{"formula": "rhombohedral ordered MnS0.5Se0.5", "sg": "R-3m, no. 166", "case": "+4.5% biaxial strain in the (0001) plane", "xc": "SevenNet-0 (machine-learned potential)", "remark": "without LO-TO splitting", "highest optical phonon frequency at Γ [cm⁻¹]": 229}